Computed values

r2SCAN + T-matrix and Boltzmann transport gives a W-for-B substitution (W(B)) in cubic boron nitride (charge +1, 2 unpaired electrons, no free-carrier scattering, 1e20 defects/cm³) (remark: this method missed its lab check on dopants that give free carriers; the defect's scattering is probably a little low; leaves out scattering by the defect's spin or reorientation) a lattice thermal conductivity at 300 K (free paths limited by boundaries to 20 nm) of 55.8 W/(m K), a lattice thermal conductivity at 300 K (free paths limited by boundaries to 100 nm) of 135 W/(m K) and a lattice thermal conductivity at 300 K (free paths limited by boundaries to 1000 nm) of 221 W/(m K).
RPBE on r2SCAN geometries predicts that the recoil ejection of SiF3 from the surface of Si0.5Ge0.5(100)-(2×1), with one H on each dimer atom, then modified (H replaced by F: 6.5 per nm²) (kick along the outward normal to the group SiF3 as a whole, which has 1 Si-Ge bond to the surface and whose Si lies 0.98 Å below the highest atom, 1.22 nm² cell at 0 K) (remark: not checked against measurements) has a frozen-atom removal energy (to take neutral SiF3 far away with every atom frozen) of 2.37 eV.
transition-state theory on r2SCAN+rVV10 predicts that the reaction Si-H + H2O → Si-OH + H2 of one molecule with one Si-H bond in hydrogenated amorphous silicon carbide (a-SiC:H, 42 at.% H, Si40C44H60 cell) (at one 1.48 Å bond picked as typical, with the attacked Si bonded to H at 1.48, C at 1.92, C at 1.93 and C at 2.03 Å, and the leaving H to 1 Si) (remark: not checked against measurements; the glass is a bond-switching model; may be several orders of magnitude too high; no tunnelling or back reaction) has a log10 of the rate constant in s⁻¹ (once the molecule is beside the bond, 25 °C) of -20.9 and a log10 of the rate per bond in s⁻¹ (in equilibrium with the gas at 1 bar, 25 °C) of -25.5.
rev-vdW-DF2 predicts that an adsorbed layer of (CH3)3CN on Al-terminated Al3Ta(110) (1.86 nm² cell) has a work function (2.7 per nm²) of 3.12 eV, a work function (3.2 per nm²) of 3.19 eV and a work function (4.3 per nm²) of 3.02 eV.
r2SCAN+rVV10 gives 4-atom Re cluster on the W(110) surface (lowest heaped or upright form) a shortest Re-Re distance within the cluster of 2.40 Å, a shortest distance to a surface W atom of 2.46 Å, a net Bader charge on the cluster of -0.97 e, a net Hirshfeld spin moment on the cluster of 0.0 μB and an adhesion energy against the free cluster frozen in this shape (positive if bound) of 16.36 eV.
DD-r2SCAN predicts that a Ge–O defect pair (Ge(C)–O(C)) in diamond (carbon) (in its lowest form at each charge) has a relaxation volume (charge 0) of 12.3 Å³, a slope of the formation energy with tensile biaxial strain in the (001) plane (charge 0, minimum over orientations) of -794 meV/%, a slope of the formation energy with tensile biaxial strain in the (001) plane (charge 0, maximum over orientations) of -349 meV/%, a slope of the formation energy with tensile strain under uniaxial stress along [110] (charge 0, minimum over orientations) of -504 meV/% and a slope of the formation energy with tensile strain under uniaxial stress along [110] (charge 0, maximum over orientations) of -80 meV/%.
r2SCAN+rVV10 gives the band of the bend of CH bonded to two C and Hf (mixed with the C-C stretch of CH bonded to two C and Hf; the highest in wavenumber of 8 such; one mode per cell) at the reacting site after the step O-H* + Hf(MeCp)2Me(OMe) → O-Hf(MeCp)2(OMe)* + CH4 on hydroxylated α-Al2O3(0001) slab bearing 15.3 bridging OH per square nanometer of surface (1.4 nm² cell) (remark: such values missed their lab check in r2SCAN+rVV10; the product may have lower forms) a harmonic wavenumber of 1443 cm-1.
r2SCAN predicts that the Σ9 (111)/(-1-15)[1-10] asymmetric tilt grain boundary in rock-salt TiN (remark: not checked against measurements; a lower structure may exist) has a work of separation to the crystal's plain, relaxed faces of 3.32 J/m².
r2SCAN predicts that an O atom (bonded to 2 In and 1 Ga; 3.49 Å from the defect) at interstitial H (charge -1; as H on metal; nearest metals Zn at 1.5 Å, In at 2.0 Å, In at 3.3 Å, Zn at 3.6 Å and In at 3.7 Å) in amorphous In-Ga-Zn oxide (In:Ga:Zn = 1:1:2) (remark: not checked against measurements; a learned potential made the glass; usually not the lowest form at this charge; includes a lasting rearrangement of the glass; without the cell's charged background, about 0.2 eV higher per unit of positive charge; with the core hole its sign may differ) has an initial-state O 1s binding-energy shift (relative to its element's mean in the defect-free film) of 0.44 eV and an initial-state O 1s binding-energy shift (relative to the same atom without the defect) of -0.10 eV.
PBEsol on r2SCAN geometries predicts that Ni(i) migration in ditantalum nitride in P-31m, No. 162 (remark: not checked against measurements) has a migration barrier (within the (001) plane) of 2.01 eV, a migration barrier (in all three dimensions) of 3.02 eV and a solution energy at the highest saddle (against bulk Ni) of 5.25 eV.
rev-vdW-DF2//r2SCAN+rVV10 predicts that the reaction SiMe3(NMe2) → SiMe3* + NMe2* (opening one of the surface's Si-O bonds; SiMe3(NMe2) = (dimethylamino)trimethylsilane) on (101) face of α-cristobalite (SiO2) bearing 4.9 OCH3 groups per square nanometer (1.63 nm² cell) (remark: not checked against measurements) has a reaction energy (from the separated reactants to the adsorbed products, with the surface annealed) of 2.20 eV.
r2SCAN gives an O atom (bonded to 1 In and 2 Ga at 1.87 to 2.14 Å) in amorphous ternary oxide containing indium and gallium in a mole ratio of 1 to 2 (defect-free, quenched sample 2) (remark: such values missed their lab check; a learned potential made the glass) a quadrupole coupling C_Q of ¹⁷O of 5.37 MHz and a field-gradient asymmetry η of 0.21.
LAK on r2SCAN geometries predicts that an O atom (bonded to 2 In and 2 Zn; 3.77 Å from the defect) at an O vacancy (charge +2; the missing O was bonded to 1 In and 3 Zn; nearest metals Zn at 1.9 Å, In at 2.6 Å, Zn at 2.7 Å, Zn at 2.7 Å and Zn at 3.1 Å) in amorphous ternary oxide containing indium and zinc in a mole ratio of 1 to 3 (remark: such values missed their lab check; a learned potential made the glass) has a quadrupole coupling C_Q of ¹⁷O of 2.07 MHz.
scalar-relativistic CCSD(T) predicts that an isolated pair of neutral S and Nb atoms (lowest electronic state found, relative to the separate atoms) (remark: not checked against measurements) has an interaction energy (2 Å apart) of -5.178 eV.
LAK ΔSCF on r2SCAN geometries gives a Ga atom (neighbours O at 1.81, 1.83, 1.87 and 1.88 Å; nearest metal Zn at 3.01 Å) in InGaZnO4 quenched into the amorphous state at 3 K ps⁻¹ (defect-free, quenched sample 1) (remark: not checked against measurements; a learned potential made the glass) a core-level Ga 2p binding-energy shift (relative to its element's mean in the defect-free film) of -0.30 eV.
r2SCAN-D4//ωB97X-D3(BJ) predicts that the gas-phase dissociative electron attachment e⁻ + SnF2(NH2) → SnF2 + NH2⁻ (remark: not checked against measurements) has a thermochemical threshold energy at 0 K of 0.59 eV.